Computed values

Formula, Symmetry, Method, "Eg,dir − Eg (HSE06+SOC) [eV]", HSE06 band gap reduction due to spin-orbit coupling [eV], "Eg (HSE06, no SOC) [eV]"
Hg3K5NaPbSn2, Amm2, HSE06 with spin-orbit coupling, 0.23, -0.06, 0.10